* germanium tetrafluoride (space group C2/c, monoclinic), +3% biaxial strain in (010), no Poisson relaxation: r2SCAN+D3(BJ) energy relative to the unstrained cell 2.050 meV/atom, mean in-plane stress, positive in tension 0.698 GPa
* CdHgZn2S4 (space group I-42m), +1% uniaxial strain along [001]: DFT-r2SCAN energy relative to the unstrained cell 0.266 meV/atom, uniaxial stress, positive in tension 0.412 GPa
* Ge2Ga2Te5 (space group P-3m1), +1% biaxial strain in the (0001) plane: r2SCAN+rVV10 (remark: doubtful) energy relative to the unstrained cell 1.382 meV/atom
* calcium fluorosilicate (space group R-3, rhombohedral), under uniaxial strain of +1% in the [0001] direction: SevenNet-l3i5+D3(BJ) (machine-learned potential) energy relative to the unstrained cell 0.166 meV/atom, uniaxial stress, positive in tension 0.399 GPa
* ZrCu3S4 (space group P-43m, cubic), -1.5% biaxial strain in (001), no Poisson relaxation: PET-MAD-S 1.6 (machine-learned potential) energy relative to the unstrained cell 2.792 meV/atom, mean in-plane stress, positive in tension -1.446 GPa
* InAl3P4 (space group Amm2), +2% biaxial strain in the (100) plane, other dimensions held: GFN1-xTB (tight binding) energy relative to the unstrained cell 8.716 meV/atom, mean in-plane stress, positive in tension 2.942 GPa
* ordered Mg0.5Zn0.5Ge0.5Si0.5As2 (space group I-4, tetragonal), under uniaxial strain of -1.2% in the [110] direction: MACE-MPA-0 (machine-learned potential) energy relative to the unstrained cell 0.753 meV/atom, uniaxial stress, positive in tension -0.840 GPa
* Co7Pt (space group Fm-3m), +3% biaxial strain in the (001) plane, other dimensions held: DFT-PBEsol (remark: doubtful) energy relative to the unstrained cell 30.75 meV/atom
* CoPd5 (space group R32), -3% biaxial strain in the (0001) plane: SevenNet-0 (machine-learned potential) energy relative to the unstrained cell 26.95 meV/atom, mean in-plane stress, positive in tension -10.49 GPa
* AgCuHgGeS4 (space group I-4, tetragonal), under uniaxial strain of -3% in the [100] direction: PET-MAD-S 1.6 (machine-learned potential) energy relative to the unstrained cell 1.783 meV/atom, uniaxial stress, positive in tension -0.898 GPa
* BaPbSn2O6 (space group Pmm2, orthorhombic), -1.5% (010) biaxial strain: SevenNet-l3i5 (machine-learned potential) energy relative to the unstrained cell 5.691 meV/atom, mean in-plane stress, positive in tension -4.320 GPa
* BaSbO3 (space group C2/m, monoclinic), under uniaxial strain of +0.75% in the [001] direction: DFT-PBEsol energy relative to the unstrained cell 0.386 meV/atom, uniaxial stress, positive in tension 1.227 GPa
* C14H4S12 (space group P-1, triclinic), +2.4% (010) biaxial strain: PET-OMat-S+D3(BJ) (machine-learned potential) energy relative to the unstrained cell 1.058 meV/atom, mean in-plane stress, positive in tension 0.454 GPa
* Ag2GeS3 (space group Cmc21, orthorhombic), uniaxial strain ∥ [010]: -3.6%, transverse dimensions constant: SOGGA energy relative to the unstrained cell 8.718 meV/atom, uniaxial stress, positive in tension -3.572 GPa
* Au12Zn3Cu (space group Im-3m), +2.4% biaxial strain in the (001) plane, other dimensions held: DFT-PBEsol energy relative to the unstrained cell 17.57 meV/atom, mean in-plane stress, positive in tension 6.845 GPa
* Ga6PAs5 (space group Cm, monoclinic), -1% (010) biaxial strain: DFT-PBEsol energy relative to the unstrained cell 2.381 meV/atom, mean in-plane stress, positive in tension -1.600 GPa